Computed values

| compound | space group | theory | result |
|---|---|---|---|
| TlWOCl4 | C2/m, no. 12 | r2SCAN+U+rVV10 | in-plane electron mass 1.1 m0; m*_DOS (electrons) 4.9 m0; effective DOS Nc (T = 300 K) 2.7e+20 cm⁻³; gap to the next-higher conduction band in the same spin channel 0.01 eV; mh* 1.9 m0; in-plane hole effective mass 1.8 m0 |
| AgSbP2S6 | P-1, no. 2 | r2SCAN+rVV10 | in-plane electron mass 0.44 m0; m*_DOS (electrons) 0.52 m0; effective DOS Nc (T = 300 K) 9.5e+18 cm⁻³; energy offset of the second conduction band from the first 0.88 eV; mh* 2.1 m0; in-plane hole effective mass 2.1 m0 |
| RbF·2H2O | Pmc21, no. 26 | r2SCAN+rVV10 | in-plane electron mass 0.54 m0; m*_DOS (electrons) 0.54 m0; effective DOS Nc (T = 300 K) 9.8e+18 cm⁻³; energy offset of the second conduction band from the first 1.93 eV; mh* 6.7 m0; in-plane hole effective mass 6.0 m0 |
| BiFe2Si2O9 | P1, no. 1 | r2SCAN+U+rVV10 | in-plane electron mass 6.1 m0; m*_DOS (electrons) 5.3 m0; effective DOS Nc (T = 300 K) 3e+20 cm⁻³; gap to the next-higher conduction band in the same spin channel 1.73 eV; E_CBM(opposite spin) − E_CBM 1.28 eV; mh* 9.3 m0 |
| SrSbS2F | P-1, no. 2 | r2SCAN+rVV10 | in-plane electron mass 0.27 m0; m*_DOS (electrons) 1.0 m0; effective DOS Nc (T = 300 K) 2.7e+19 cm⁻³; energy offset of the second conduction band from the first 0.39 eV; mh* 3.1 m0; in-plane hole effective mass 2.2 m0 |
| CuC4NH3I | P-1 | r2SCAN+rVV10 | in-plane electron mass 4.4 m0; m*_DOS (electrons) 6.0 m0; effective DOS Nc (T = 300 K) 3.7e+20 cm⁻³; energy offset of the second conduction band from the first 0.95 eV; mh* 2.8 m0; in-plane hole effective mass 3.6 m0 |
| CoSCl | C2/m, no. 12 | r2SCAN+rVV10 | in-plane electron mass 0.65 m0; m*_DOS (electrons) 1.4 m0; effective DOS Nc (T = 300 K) 4e+19 cm⁻³; energy offset of the second conduction band from the first 0.34 eV; mh* 3.1 m0; in-plane hole effective mass 3.3 m0 |
| TbBiI6 | C2, no. 5 | r2SCAN+rVV10 | in-plane electron mass 1.7 m0; m*_DOS (electrons) 2.3 m0; effective DOS Nc (T = 300 K) 8.8e+19 cm⁻³; energy offset of the second conduction band from the first 0.17 eV; mh* 1.6 m0; in-plane hole effective mass 1.6 m0 |
| Te3SeO8 | P-1 | r2SCAN+rVV10 | in-plane electron mass 1.0 m0; m*_DOS (electrons) 2.0 m0; effective DOS Nc (T = 300 K) 7.3e+19 cm⁻³; energy offset of the second conduction band from the first 0.19 eV; mh* 2.7 m0; in-plane hole effective mass 2.8 m0 |
| MgMoPoO6 | P21212, no. 18 | r2SCAN+rVV10 | in-plane electron mass 1.1 m0; m*_DOS (electrons) 3.2 m0; effective DOS Nc (T = 300 K) 1.4e+20 cm⁻³; energy offset of the second conduction band from the first 0.00 eV; mh* 3.1 m0; in-plane hole effective mass 5.6 m0 |
| Ti2ICl3 | Pmn21, no. 31 | r2SCAN+U+rVV10 | in-plane electron mass 4.6 m0; m*_DOS (electrons) 5.4 m0; effective DOS Nc (T = 300 K) 3.2e+20 cm⁻³; gap to the next-higher conduction band in the same spin channel 0.03 eV; mh* 10 m0; in-plane hole effective mass 6.7 m0 |
| TlYI4 | C2/m, no. 12 | r2SCAN+rVV10 | in-plane electron mass 0.69 m0; m*_DOS (electrons) 2.3 m0; effective DOS Nc (T = 300 K) 8.6e+19 cm⁻³; energy offset of the second conduction band from the first 1.19 eV; mh* 0.72 m0; in-plane hole effective mass 0.59 m0 |